First-principles data

formula & theory & remark & work of separation (WoS) [J/m^2] \\
\hline
tetragonal AgGaTe$_2$(101) covered by orthorhombic ZrGe$_2$(001) & r2SCAN+rVV10 & this method failed a lab check: work of separation & 0.88 \\